DFT results

Q: What does r2SCAN give for Cu2InF8 (C2/m)?
A: The Cu 3d electron count per atom (filled states) is 8.9, the centre of gravity of the occupied Cu 3d states with respect to the Fermi energy is -3.16 eV, the In 5s electron count per atom (filled states) is 0.4, the centre of gravity of the occupied In 5s states with respect to the Fermi energy is -6.04 eV, the In 5p electron count per atom (filled states) is 0.5 and the centre of gravity of the occupied In 5p states with respect to the Fermi energy is -4.22 eV.

Q: What does r2SCAN give for PdZn2Al6 (#71)?
A: The Pd 4d electron count per atom (filled states) is 9.3, the centre of gravity of the occupied Pd 4d states with respect to the Fermi energy is -4.67 eV, the Zn 3d electron count per atom (filled states) is 9.9, the centre of gravity of the occupied Zn 3d states with respect to the Fermi energy is -8.20 eV, the Al 3p electron count per atom (filled states) is 2.3 and the centre of gravity of the occupied Al 3p states with respect to the Fermi energy is -3.64 eV.

Q: What does r2SCAN give for UCrP (#11)?
A: The U 6d electron count per atom (filled states) is 2.7, the centre of gravity of the occupied U 6d states with respect to the Fermi energy is -3.35 eV, the U 5f electron count per atom (filled states) is 3.2, the centre of gravity of the occupied U 5f states with respect to the Fermi energy is -0.93 eV, the Cr 3d electron count per atom (filled states) is 5.1 and the centre of gravity of the occupied Cr 3d states with respect to the Fermi energy is -2.41 eV.

Q: What does r2SCAN+U give for Co2Fe3V(PO4)6 (#1)?
A: The P 3p electron count per atom (filled states) is 1.0, the VBM-referenced center of mass of the occupied P 3p partial DOS is -5.42 eV, the O 2p electron count per atom (filled states) is 5.1 and the VBM-referenced center of mass of the occupied O 2p partial DOS is -3.25 eV.

Q: What does r2SCAN+rVV10 give for Na3PaPu3Te8 (#166)?
A: The Pa 6d electron count per atom (filled states) is 2.5, the Pa 5f electron count per atom (filled states) is 1.8, the VBM-referenced center of mass of the occupied Pa 5f partial DOS is -0.73 eV, the Pu 6d electron count per atom (filled states) is 2.1, the Pu 5f electron count per atom (filled states) is 5.4 and the VBM-referenced center of mass of the occupied Pu 5f partial DOS is -1.15 eV.

Q: What does r2SCAN+U give for MgCrPuO6 (#163)?
A: The O 2p electron count per atom (filled states) is 4.7 and the VBM-referenced center of mass of the occupied O 2p partial DOS is -3.33 eV.

Task: estimate the r2SCAN result for Hf4TiCu (#123).
Answer: Hf 5d electron count per atom (filled states) 3.1, centre of gravity of the occupied Hf 5d states with respect to the Fermi energy -1.64 eV, Ti 3d electron count per atom (filled states) 2.8, centre of gravity of the occupied Ti 3d states with respect to the Fermi energy -1.13 eV, Cu 3d electron count per atom (filled states) 9.6 and centre of gravity of the occupied Cu 3d states with respect to the Fermi energy -3.52 eV

Task: estimate the r2SCAN result for Sc12Ni6Ag (Im-3).
Answer: Sc 3d electron count per atom (filled states) 1.9, centre of gravity of the occupied Sc 3d states with respect to the Fermi energy -1.45 eV, Ni 3d electron count per atom (filled states) 8.9, centre of gravity of the occupied Ni 3d states with respect to the Fermi energy -2.25 eV, Ag 4d electron count per atom (filled states) 9.7 and centre of gravity of the occupied Ag 4d states with respect to the Fermi energy -5.06 eV

Q: What does r2SCAN+U give for Mn2CrO4 (#15)?
A: The Mn 3d electron count per atom (filled states) is 5.0, the VBM-referenced center of mass of the occupied Mn 3d partial DOS is -3.23 eV, the Cr 3d electron count per atom (filled states) is 4.1, the VBM-referenced center of mass of the occupied Cr 3d partial DOS is -2.61 eV, the O 2p electron count per atom (filled states) is 5.1 and the VBM-referenced center of mass of the occupied O 2p partial DOS is -4.08 eV.

Task: estimate the r2SCAN+rVV10 result for Ba2AuAs (#225).
Answer: Ba 5p electron count per atom (filled states) 6.0, VBM-referenced center of mass of the occupied Ba 5p partial DOS -13.45 eV, Au 5d electron count per atom (filled states) 9.9, VBM-referenced center of mass of the occupied Au 5d partial DOS -3.83 eV, As 4s electron count per atom (filled states) 1.8 and VBM-referenced center of mass of the occupied As 4s partial DOS -9.12 eV

Q: What does r2SCAN give for KGaSiO4 (P31c)?
A: The K 3p electron count per atom (filled states) is 6.0, the VBM-referenced center of mass of the occupied K 3p partial DOS is -11.17 eV, the Ga 4s electron count per atom (filled states) is 0.5, the VBM-referenced center of mass of the occupied Ga 4s partial DOS is -6.37 eV, the Ga 4p electron count per atom (filled states) is 0.8 and the VBM-referenced center of mass of the occupied Ga 4p partial DOS is -3.67 eV.

Q: What does r2SCAN give for Ca5Al2Sn (I4/mcm)?
A: The Al 3p electron count per atom (filled states) is 3.3, the centre of gravity of the occupied Al 3p states with respect to the Fermi energy is -1.33 eV, the Sn 5s electron count per atom (filled states) is 1.7, the centre of gravity of the occupied Sn 5s states with respect to the Fermi energy is -7.04 eV, the Sn 5p electron count per atom (filled states) is 4.3 and the centre of gravity of the occupied Sn 5p states with respect to the Fermi energy is -1.57 eV.

Q: What does r2SCAN give for Ag3In(IO3)6 (#2)?
A: The I 5p electron count per atom (filled states) is 2.2, the VBM-referenced center of mass of the occupied I 5p partial DOS is -5.93 eV, the O 2p electron count per atom (filled states) is 4.9 and the VBM-referenced center of mass of the occupied O 2p partial DOS is -3.34 eV.

Q: What does r2SCAN+rVV10 give for Cs5AcO4 (C2/m)?
A: The Cs 5p electron count per atom (filled states) is 5.9, the VBM-referenced center of mass of the occupied Cs 5p partial DOS is -8.68 eV, the Ac 6d electron count per atom (filled states) is 1.2, the VBM-referenced center of mass of the occupied Ac 6d partial DOS is -1.36 eV, the Ac 5f electron count per atom (filled states) is 0.5 and the VBM-referenced center of mass of the occupied Ac 5f partial DOS is -1.38 eV.

Task: estimate the r2SCAN+U result for NiF2 (#60).
Answer: Ni 3d electron count per atom (filled states) 8.1, VBM-referenced center of mass of the occupied Ni 3d partial DOS -1.68 eV, F 2p electron count per atom (filled states) 5.7 and VBM-referenced center of mass of the occupied F 2p partial DOS -3.29 eV

Q: What does r2SCAN give for NiAuSn4 (#14)?
A: The Ni 3d electron count per atom (filled states) is 8.9, the centre of gravity of the occupied Ni 3d states with respect to the Fermi energy is -2.23 eV, the Au 5d electron count per atom (filled states) is 9.6, the centre of gravity of the occupied Au 5d states with respect to the Fermi energy is -4.71 eV, the Sn 5s electron count per atom (filled states) is 1.6 and the centre of gravity of the occupied Sn 5s states with respect to the Fermi energy is -6.96 eV.